Simulation summary

Task: estimate the DFT-r2SCAN result for MoO (space group P-1).
Answer: ΔHf -1.52 eV atom⁻¹

Q: What does DFT-r2SCAN give for Sc3N (space group P-3m1, no. 164)?
A: The ΔHf is -1.06 eV atom⁻¹.